DFT results

| compound | space group | case | method | remark | result |
|---|---|---|---|---|---|
| Sr₂Sn₂SeS₃ | Cm, #8 | - | HSE | - | formation energy -1.35 eV per atom |
| Heusler Co2MnGa | Fm-3m | (110) surface, 6.0 Å film | r²SCAN | - | density of states within about 0.2 eV of the Fermi level 0.889 states/eV per atom; spin polarisation near the Fermi level -24.05 %; largest spin moment on one atom 3.573 μB |
| Y₂AuAg₃ (110) surface | P4mm, #99 | 5.2 Å slab | HSE | - | work function 3.24 eV |
| Ta₄RhCo | P4/mcc, #124 | - | GGA-PBEsol | - | density of states within about 0.4 eV of the Fermi level 0.844 states/eV per atom |
| Ti₄CuAl₃ | P4/mmm, #123 | Sn replacing Al (site 2 of 2), substituted fraction x = 1/12 | PET-OMat-S (machine-learned potential) | - | substitution energy 0.30 eV |
| Ba₂Ti₆O₁₃ | C2/m, #12 | - | r²SCAN | - | density of states within about 0.4 eV of the Fermi level 0.303 states/eV per atom |
| Hf2TlC | P63/mmc | (10-10) surface, 8.6 Å film | r²SCAN | - | surface energy 2.38 J/m² |
| MgZr2Mo | P4/mmm | (110) surface, 4.8 Å film | r²SCAN+SOC | - | surface energy 1.62 J/m² |
| YHfP₂ | - | thin film exposing the (112̄0) face, ~8 Å thick, indexed on the ordered crystal's axes, outermost Y replaced by Er | GGA-PBEsol | - | mean distance to the nearest neighbour 2.565 Å; height between the outermost atoms 5.946 Å; distance from a replaced site to the nearest atom of the rest of the film 2.731 Å |
| TiMn₂S₆ | C2/m, #12 | 2D slab, 2-layer stack | r²SCAN+rVV10 | - | mean distance to the nearest neighbour 2.346 Å; height between the outermost atoms 8.666 Å; mean spacing of the layers 5.853 Å |
| NiAu₅ | - | thin film exposing the (100) face, ~13 Å thick ({100} of the parent tetragonal lattice), outermost Au replaced by Zn | GGA-PBEsol | - | mean distance to the nearest neighbour 2.587 Å; height between the outermost atoms 11.00 Å; distance from a replaced site to the nearest atom of the rest of the film 2.460 Å |
| TaCuAl6 | P4/mmm | neutral Al vacancy (next to 8 Al and 4 Ta), 32-atom cell | HSE | - | density of states within about 0.4 eV of the Fermi level 0.411 states/eV per atom |
| Ba₂Au₃CuAs₄ | C222, #21 | Ag replacing Au (5-fold site), substituted fraction x = 1/9 | HSE | - | density of states within about 0.4 eV of the Fermi level 0.300 states/eV per atom |
| Mg₂AgGaSe₂S₂ | Fmm2, #42 | - | LDA | doubtful | hole mass (harmonic mean over directions) 0.635 m_e |
| Au₂Ag₈Zn | - | thin film exposing the (001) face, ~12 Å thick, indexed on the ordered crystal's axes, outermost Ag replaced by Cu | GGA-PBEsol | - | mean distance to the nearest neighbour 2.683 Å; height between the outermost atoms 10.70 Å; distance from a replaced site to the nearest atom of the rest of the film 2.426 Å |
| ZrTaCo₃Ni | R3m, #160 | - | BEEF-vdW | - | formation energy -0.22 eV per atom |
| ε-ditungsten carbide | - | Br replacing C (site 1 of 2), substituted fraction x = 1/9 | LDA | - | density of states within about 0.4 eV of the Fermi level 0.547 states/eV per atom |
| RbScTe₂ (112̄0) surface | R3̄m, #166 | 4.3 Å slab | r²SCAN+D3(BJ)-ATM | - | electron affinity 2.86 eV |
| Ca₅Bi₃O₁₂ | P6̄2m, #189 | neutral missing Ca atom (9-fold site), supercell of 40 atoms | GGA-PBEsol | - | density of states within about 0.4 eV of the Fermi level 0.031 states/eV per atom |
| Ca₃Y₃AsP₂S₃ | Cm, #8 | - | r²SCAN+rVV10 | - | hole mass (harmonic mean over directions) 0.446 m_e; energy of mixing from CaYAsS and CaYPS in the R3m structure 1.008 meV/atom |
| rubidium hydrosulfide (010) surface | P2₁/m, #11 | 15.1 Å slab | GGA-PBEsol | - | ionization energy 4.72 eV |
| tetragonal yttrium dicarbide | - | B replacing C, substituted fraction x = 1/16 | GGA-PBEsol | - | density of states within about 0.4 eV of the Fermi level 0.248 states/eV per atom |
| Sc₃Mo₄ (001) surface | I4/mmm, #139 | 12.6 Å slab | r²SCAN | - | mean distance to the nearest neighbour 2.749 Å; distance between the film's outermost nuclei 9.957 Å; shortest distance between two atoms 2.651 Å |
| TaAu₅ (110) surface | C2/m, #12 | 8.3 Å slab | r²SCAN | - | density of states within about 0.2 eV of the Fermi level 0.480 states/eV per atom |